DFT results

Calculations on an O atom (bonded to 2 In and 1 Ga; 2.98 Å from the defect) at an O vacancy holding one H (charge +1; as H on metal; the missing O was bonded to 2 In and 1 Ga; nearest metals Ga at 1.8 Å, In at 2.2 Å, In at 3.0 Å, Ga at 3.7 Å and Ga at 3.7 Å) in InGaZnO4 in the amorphous state with LAK on r²SCAN geometries (remark: such values missed their lab check; a learned potential made the glass) yield a C_Q(¹⁷O) of 4.78 MHz.